Computed values

RuPd3SiGe3 in Pm
functional: optPBE-vdW
calculated band gap: 0.00 eV

Co2NiCu in R3m, (11-20) surface, 6.2 Å film
functional: HSE06
calculated band gap: 0.00 eV

CuAlGe in F-43m, (110) surface, 4.1 Å film
functional: HSE06
calculated band gap: 0.00 eV

YAgSTe in P2_1
functional: r2SCAN
calculated band gap: 1.12 eV

Y4P4TeSe3 in Cm
functional: HSE06
calculated band gap: 0.00 eV

YNb2B6(10-10) surface in P6/mmm, slab thickness = 9.4 Å
functional: HISS
calculated band gap: 0.00 eV

ZrPd6Au2(100) surface in C2/m, slab thickness = 12.6 Å
functional: HISS
calculated band gap: 0.00 eV

Ti3AsSe3 in P63/m, (11-20) surface, 9.8 Å film
functional: LDA
calculated band gap: 0.00 eV